Simulation summary

H2 adsorbed on Ir(111) | r2SCAN+rVV10//rev-vdW-DF2 (remark: the same calculation in rev-vdW-DF2 missed its lab check) | adsorption energy (negative values indicate binding): -0.06 eV
isolated slab of 4 cation layers cleaved from bulk rutile GeO₂ (P42/mnm) along the (110) plane, 2×1 in-plane cell, uptake of 4 H₂O per face per 36 Å² | LDA on r2SCAN+rVV10 geometries (remark: not checked against measurements) | total energy referenced to the bulk P42/mnm rutile phase and isolated H₂O molecules (T = 0 K): -381.7 meV per cation
CH₃ adlayer on the Al/Ni-terminated NiAl(110) surface, supercell area of 0.94 nm² | RPBE//rev-vdW-DF2 (remark: not checked against measurements; lies above a mixture of thinner and denser layers in rev-vdW-DF2) | integral adsorption energy per adsorbate at 3.2 nm⁻² (negative if bound): -1.14 eV | integral adsorption energy per adsorbate at 5.3 nm⁻² (negative if bound): -1.14 eV | integral adsorption energy per adsorbate at 6.4 nm⁻² (negative if bound): -1.15 eV
bare (1̄11) surface of monoclinic HfO₂, C atom (bonded to 2 O, and to O and Hf of the surface) of intact adsorbed CO2, adsorbed at an areal density of 0.76/nm² | r2SCAN+rVV10 | shortest C–O bond: 1.26 Å | length of the longest carbon–oxygen bond: 1.27 Å | adsorbate–substrate bond distance d(C–O): 1.34 Å | adsorbate–substrate bond distance d(C–Hf): 2.52 Å | height h above the top non-H atom of the adsorbate-free slab: 0.7 Å
SiH₄ adsorbed on bare 4H-SiC(112̄0), coverage 0.93 × 10¹⁴ cm⁻², molecular state | RPBE-D3//r2SCAN+rVV10 (remark: the same calculation in r2SCAN+rVV10 missed its lab check; at best metastable, as a reacted form is lower in r2SCAN+rVV10) | E_ads (negative for stable adsorption): -0.54 eV
a regular Al-O bond near the interface of Al2O3 on Al0.25Ga0.75N(0001), 1.6 Å into the amorphous Al2O3 from interface 1, the Ga face, (0001), of Al0.25Ga0.75N against Al2O3, total charge 0, reaction: Al-O + H2 → Al-H + H-O | RPBE + transition-state theory with a kT/h prefactor (remark: one path at one site in one model; not checked against measurements) | log₁₀ of the forward reaction rate (s⁻¹) including zero-point energy at 125 °C: 6.9 | log₁₀ of the forward reaction rate (s⁻¹) including zero-point energy at 400 °C: 9.6
EtI adsorbed on bare Mo(110), coverage 0.89 per nm², reacted: split into C2H5 (on Mo) and I (on Mo), 1 I-C bond opened | vdW-DF2 (remark: the same calculation in r2SCAN+rVV10 missed its lab check; other products may be lower) | adsorption energy with surface reaction, referenced to the gas-phase molecule (exothermic negative): -2.39 eV
Y/F co-doped o-HfO₂ (nonpolar Pbcn, Y on 6.25% of cation sites, F on 3.12% of anion sites), σ = 0, single SQS configuration, Hf₃₀Y₂O₆₂F₂ | r2SCAN+rVV10 (remark: not checked against measurements) | calculated band gap (counting any defect levels): 5.3 eV
perovskite CaTiO3 with 2 Nb for Ti and 1 Ca vacancy in 8 formula units, lowest arrangement found, stress-free, space group P1, pseudocubic axes a ≤ b ≤ c | PBEsol on r2SCAN+rVV10 geometries (remark: not checked against measurements) | average BEC of Ti along a: 6.90 e | mean titanium dynamical effective charge along the b axis: 6.62 e | mean titanium Born dynamical charge along c: 6.71 e | average BEC of O along a: -3.09 e | mean oxygen dynamical effective charge along the b axis: -3.00 e | mean oxygen Born dynamical charge along c: -3.02 e
wurtzite Al₀.₆₇Sc₀.₃₃N in which Mg replaces 8.33% of the cations and O replaces 8.33% of the anions, zero external stress, random alloy modelled by one Al₂₈Sc₁₆Mg₄N₄₄O₄ SQS, no domain walls | LDA (remark: not checked against measurements) | elastic stiffness constant C11: 292 GPa | elastic stiffness constant C12: 160 GPa | elastic stiffness constant C13: 139 GPa | elastic stiffness constant C33: 160 GPa | elastic stiffness constant C44: 104 GPa
bare (111)-oriented copper surface, ordered monolayer of the thiol C6H5F9S (R-SH → RS* + ½ H2, R = 1H,1H,2H,2H-perfluorohexyl), coverage 3.04 molecules nm⁻², 1 per surface cell | optB88-vdW on rev-vdW-DF2 geometries (remark: not checked against measurements; noisy by about 0.05 eV) | work function of the bare surface: 5.07 eV
diamond-cubic Ge [Fd-3m], interstitial H, at the measured lattice, charge +1, atom: Ge with 1 H at 1.65 Å and 3 Ge at 2.43 Å, 1.7 Å from the defect | r2SCAN ΔSCF (remark: such values missed their lab check; one k-point can split like atoms by about 0.3 eV) | initial-state term of ΔEB(Ge 2p) (defective minus perfect crystal): 0.71 eV
gas-phase reaction Mo(MeCp)(CO)2(NO) + SiH(NH2)3 → MoH(CO)2(NO) + Si(NH2)3(cyclo[C(CH3)CHCHCHCH]), second reactant: a molecular model of a hydride on nitride; surface modeled: silicon nitride | PW6B95-D3(BJ)//ωB97X-D3(BJ) (remark: not checked against measurements) | enthalpy change from reactants to products at 298 K: 315.6 kJ mol⁻¹
gas-phase dissociative electron attachment e⁻ + ZrCl2(OEt) → ZrCl2⁻ + OEt | PBE0-D3(BJ)//ωB97X-D3(BJ) (remark: not checked against measurements; a structure keeps a stray imaginary mode) | minimum energy thermochemically required for the reaction at 0 K: 3.81 eV
CO/Si(100)-p(2×2), clean surface with buckled dimers, coverage 0.85 × 10¹⁴ cm⁻², molecular state | RPA@PBEsol//r2SCAN+rVV10 (remark: the same calculation in CCSD(T)-corrected RPA+rSE missed its lab check) | E_ads (negative for stable adsorption): -0.48 eV
Lu₇Te [Cmcm], r2SCAN-optimized geometry with lattice parameters a < b < c | LAK (remark: a lower, magnetic state may exist) | ballistic-limit conductance per cross-sectional area, current crossing the (111) plane: 0.444 ×10¹⁵ S/m²